Calculated properties

According to r²SCAN+rVV10, P42/nmc tetragonal Hf0.5Zr0.5O2, Y on 6.25% of cation sites, compensating O vacancies on 1.56% of O sites (in-plane lattice fixed to the polar phase's (111) plane at -3% biaxial strain, most stable orientation of this phase, one Hf15Zr15Y2O63 special quasirandom structure) (remark: the tetragonal cell is distorted, and is tetragonal only on average) has a volume per cation site of 34.42 Å³ and a mean in-plane stress (positive if tensile) of -1.8 GPa.
According to HISS, self-trapped holes (a peroxide at charge +2) in amorphous InGaZnO4 (on atoms within a few Å of an O site at the top of the valence band, originally bonded to Zn at 1.95 Å, Ga at 1.95 Å, Zn at 2.00 Å, In at 2.17 Å, Fermi level at the conduction band minimum, against the perfect film) (remark: a learned potential made the glass; not checked against measurements, and a related check on crystals missed; one site in one model) has a formation energy (charge +2) of 4.65 eV.